Calculated properties

With r²SCAN, we obtain for NaNiTiO4 (P21/m) a bulk modulus B_0 of 83 GPa.
Calculations on Cs4Au2(CN)Cl (R3m, no. 160) with r²SCAN+rVV10 yield a bulk modulus B_0 of 18 GPa.
Calculations on Tl2SnTe2 (R-3m, no. 166) with r²SCAN+rVV10 yield a bulk modulus B_0 of 29 GPa.
With r²SCAN, we obtain for dolomite-type MnSn(BO3)2 a bulk modulus B_0 of 155 GPa.
Calculations on Y2Rh3Ge (R-3m) with r²SCAN yield a bulk modulus B_0 of 148 GPa.
With r²SCAN, we obtain for Li2BeSiO4 (Pmn2_1, no. 31) a bulk modulus B_0 of 118 GPa.
Calculations on Ru2CuBe3 (P-3m1, no. 164) (no spin) with r²SCAN yield a bulk modulus B_0 of 209 GPa.
Calculations on V2Zn4O (P-3m1, no. 164) with r²SCAN yield a bulk modulus B_0 of 113 GPa.
Calculations on CaLuRh2In2 (P21/m) with r²SCAN yield a bulk modulus B_0 of 92 GPa.
Calculations on TaFeB (P-62m) (no spin) with GGA-PBE yield a bulk modulus B_0 of 291 GPa.
Calculations on Rb2ReBr6 (Fm-3m, no. 225) with r²SCAN+rVV10 yield a bulk modulus B_0 of 18 GPa.
Calculations on Li2Os3B2 (Pbam, no. 55) with GGA-PBE yield a bulk modulus B_0 of 201 GPa.